Ca2ZnAl3 in R-3m | DFT (LDA) | calculated electronic band gap: 0.0 eV
Cu2 S3 Si1 in Cmc21, +2% uniaxial deformation along [100], cell otherwise fixed | SevenNet-l3i5 (machine-learned potential) | energy relative to the unstrained structure: 2.592 meV per atom | stress along the uniaxial loading direction (positive for tension): 2.309 GPa
Mg2Rh4GaSi in P4/mmm | DFT-PBEsol | bulk modulus K: 187 GPa
Co5 Cr1 in Cmmm | DFT-r2SCAN (remark: doubtful) | mean atomic volume: 11 A^3/atom
BaZnOTe in P63mc | DFT-PBEsol | me*: 0.18 m0
Cu1 Lu3 O6 in P-1, +1% uniaxial strain parallel to [100] | DFT-HSE06 | mean atomic volume: 12 A^3/atom
Ge1 K1 Sb1 in P63mc | DFT-PBEsol (remark: doubtful: the gap is so narrow that the bands may be inverted) | directionally averaged hole effective mass (harmonic mean): 0.240 m0
anatase (titanium dioxide), (001) biaxial strain, ε∥ = +1.6%, ε⊥ = 0 | DFT-PBEsol | mean nearest-neighbour distance: 1.959 Å | shortest O–neighbor distance in the first coordination shell: 1.959 Å | longest O bond length in the first coordination shell: 1.985 Å
As4 Be1 Mg1 Si2 in I-42m | BEEF-vdW | θD from elastic constants: 388.8 K
Ga1 I3 Na2 in Immm | PET-MAD-S 1.6 (machine-learned potential) | bulk modulus K: 17 GPa
Lu3As2S in P-3m1 | DFT (LDA) | mean atomic volume: 20 A^3/atom
Al1 Zn1 in I41/amd | DFT-r2SCAN | mean atomic volume: 15 A^3/atom
As1 Pd5 Sn1 in P4/mmm | rVV10 | ΔHf: -0.4 eV atom⁻¹
La1 Lu1 O8 V2 in I-4m2 | DFT-r2SCAN (remark: doubtful) | directionally averaged hole effective mass (harmonic mean): 1.641 m0
ordered Mg0.5Cd0.5S in C2/m | DFT-PBEsol | average high-frequency dielectric constant: 6.070 | directionally averaged long-wavelength refractive index: 2.464
ScAlN2 in P-4m2, -1% biaxial strain in the (001) plane | DFT-HSE06 | calculated smallest direct gap: 4.241 eV